Calculated properties

r2SCAN run on tetragonal cesium indium telluride (CsIn₅Te₈) [I-4m2, No. 119] finished: average volume per atom = 39 Å³ per atom